Computed values

Calculations on a hafnium substitutional on niobium (HfNb) in N-phase NaNbO3 (1 in 6) with DFT-PBE (remark: doubtful) yield a net μ_spin per cell of 0.484 μB and a highest spin magnetic moment among all atomic sites of 0.049 μB.